wurtz-kesterite Li2ZnSnS4 was studied in crystal optics for second-harmonic generation (r2SCAN+rVV10's bands, shifted to HSE06's gap), where its shortest phase-matched harmonic equals 680 nm, its birefringence at 1550 nm equals 0.047 and its walk-off of the best phase-matched direction at 1550 nm equals 1.0 degrees.